formula	symmetry	functional	energy of the lowest competing structure found in a search relative to this crystal [meV atom⁻¹]
CaNiSi	Pnma	the learned potential PET-OMATPES	-70